Computed values

crystal & symmetry & case & theory & remark & result \\
\hline
monoclinic ZrO₂ & P2₁/c, No. 14 & Al–Al complex (Al_Zr–Al_Zr), defect charge of -2 & r²SCAN & such values missed their lab check, which had only other elements & initial-state Zr 3d core-level shift ΔEB with respect to the perfect crystal for the atom at 2.8 Å from the defect centre -0.46 eV \\
HfZrO₄ & Pc, No. 7 & Y–La complex (Y_Hf–La_Hf), polar orthorhombic, layer-by-layer Hf/Zr ordering on (001), defect charge 0 & r²SCAN & such values missed their lab check, which had only other elements & initial-state Zr 3d core-level shift ΔEB with respect to the perfect crystal for the atom at 4.8 Å from the defect centre 0.34 eV \\